First-principles data

formula	space group	case	theory	ΔE$_{sub}$ [eV]
orthorhombic iron monoantimonide	#63	Si$_{\mathrm{Sb}}$ defect, 1 out of 16	PBEsol	0.04